With r2SCAN, we obtain for Co2CaB6 (Immm, No. 71) a C_abs/V of a small sphere in water (400–700 nm) of 17 μm²/μm³ and a C_abs/V of a small sphere in water (700–1350 nm) of 4.6 μm²/μm³.